Computed values

Si4CSn2Ge (Cm) / r2SCAN (remark: doubtful: the cell and its end members may not have kept one structure) / excess enthalpy over a mechanical mixture of Cm Si₄CGe₃ and Cm Si₄CSn₃ 135.6 meV per atom